First-principles data

1. Be1 Mg1 N4 Si2 (No. 7): DFT (r2SCAN) E_f -1.3 eV/atom
2. C2 Nb1 W1 (No. 62): DFT (r2SCAN) E_f -0.2 eV/atom
3. Cl4 Cu1 Mo1 (No. 2): r²SCAN+rVV10 E_f -1.0 eV/atom
4. Pb2 Pd3 S2 (No. 166): DFT-PBEsol E_f -0.4 eV/atom
5. Mo1 Os2 Zn1 (No. 225), no spin: DFT-PBE E_f 0.2 eV/atom
6. As1 K1 (No. 19): DFT (r2SCAN) E_f -0.6 eV/atom [experiment: formation enthalpy = -102.9 kJ/mol (298 K)]
7. CoCrO(PO4) (C2/c): PBE+U E_f -2.2 eV/atom
8. Hf2 N4 U1 Zr1 (No. 166): DFT (r2SCAN) E_f -1.9 eV/atom